Computed values

Formula; Symmetry; Functional; Remark; Result
tetragonal Au8Fe; I4/mmm; DFT (r2SCAN); -; net magnetic moment μ 0.4 μB/atom
monoclinic C4O6; P21/c; r2SCAN+D3(BJ); doubtful: it includes the strain energy of another functional's geometry; heat of formation -0.7 eV/atom